Computed values

rMS-RPBEl run on monoclinic Pt2S2Se2SnTe2 [Cm, #8] (remark: doubtful: it includes the strain energy of another functional's geometry) finished: ΔE_mix vs. C2/m SnPt2S2Se4 and C2/m SnPt2S2Te4 = 8.378 meV per atom
HSE06+D3(BJ) run on SnPt2S2TeSe3 [Cm] finished: ΔE_mix vs. C2/m SnPt2S2Se4 and C2/m SnPt2S2Te4 = -7.186 meV per atom